Calculated properties

Ba₃W₂O₉ (space group R-3c, #167), vanadium at the W position / HSE (remark: further charges may be stable) / (+/0) thermodynamic transition level above the valence band edge 1.22 eV / (+/0) thermodynamic transition level below the conduction band edge 3.79 eV / (0/−) thermodynamic transition level above the valence band edge 1.22 eV / (0/−) thermodynamic transition level below the conduction band edge 3.79 eV / (−/2−) thermodynamic transition level above the valence band edge 4.03 eV / (−/2−) thermodynamic transition level below the conduction band edge 0.98 eV